DFT results

DFT-r2SCAN run on TiFeRuSn in No. 216, 119Sn Mössbauer spectrum finished: isomeric shift of Sn referred to CaSnO3 or SnO2 = 1.19 mm/s, Sn quadrupole splitting = 0.01 mm/s, main component Vzz of the EFG tensor at Sn = -0.156 ×10²¹ V/m², electric field gradient asymmetry η at the tin nucleus = 0.00
DFT-r2SCAN run on CeRuIn2 in No. 63 finished: reflectance at a wavelength of 450 nm = 46 %, reflectance at a wavelength of 550 nm = 50 %, reflectance at a wavelength of 633 nm = 52 %, reflectance at a wavelength of 650 nm = 53 %
DFT-r2SCAN run on Ti3IrGa2 in C2/c finished: L* (CIELAB colour) = 79, CIE a* = 0.00, CIELAB yellow-blue coordinate b* = 3, C* = 3
DFT-r2SCAN run on La4YAu5 in No. 123 finished: volume = 26.0 Å³ per atom
r²SCAN+rVV10 run on BaWS4 in No. 14 finished: shear modulus μ = 11.3 GPa, E-modulus = 30.1 GPa, negative ratio of transverse to axial strain = 0.33, crystal density = 4.43 g/cm3, inverse volume compressibility = 28.1 GPa, universal anisotropy index A^U = 2.4
DFT-r2SCAN run on La5Ir2 in C2/c finished: Fermi-level DOS projected onto La 5d orbitals (per eV per La atom) = 1.00, Fermi-level DOS projected onto La 4f orbitals (per eV per La atom) = 0.10, Fermi-level DOS projected onto Ir 5d orbitals (per eV per Ir atom) = 0.26
DFT-HSE06 run on Ni4PdPt in No. 216 finished: calculated E_gap = 0.00 eV
r²SCAN+U shifted to the HSE06 gap run on La2AlVO6 in No. 14 finished: index of refraction at 589 nm almost perpendicular to the ab-plane = 2.07, real part of the refractive index for E ∥ b at 589 nm = 2.13, principal refractive index at 589 nm (7° from a) = 2.17
DFT-r2SCAN run on LaScZn4 in P6/mmm finished: electron occupation of the 3d subshell per zinc atom = 9.9, zinc 3d band centre (filled states only, Fermi level at zero) = -7.19 eV
DFT-r2SCAN run on EuNbO3 in No. 74 finished: Fermi-level DOS projected onto Eu 5d orbitals (per eV per Eu atom) = 0.060, Fermi-level DOS projected onto Eu 4f orbitals (per eV per Eu atom) = 0.22, Fermi-level DOS projected onto Nb 4d orbitals (per eV per Nb atom) = 1.15, Fermi-level DOS projected onto O 2p orbitals (per eV per O atom) = 0.063
DFT-r2SCAN run on Tl6TeO6 in No. 148 finished: formation energy = -0.92 eV per atom
r²SCAN shifted to the HSE06 gap run on InSb4F13 in No. 82 finished: threshold energy for direct absorption of 1 per micrometer = 5.06 eV, calculated energy difference ΔE (absorption onset minus band gap) = 0.16 eV, threshold energy for direct absorption of 10 per micrometer = 5.12 eV, direct-transition absorption coefficient α(589 nm) = 0.00 per μm, η_max of an ideal 0.5 μm thick solar cell (direct transitions only) = 0.0 %